Computed values

| compound | theory | remark | ΔH_rxn at 298 K [kJ mol⁻¹] |
|---|---|---|---|
| gas-phase reaction Hf(NEtMe)4 + NH3 → Hf(NH2)(NEtMe)3 + HNEtMe | r²SCAN-D4//PBE0-D3(BJ) | not checked against measurements | 1.8 |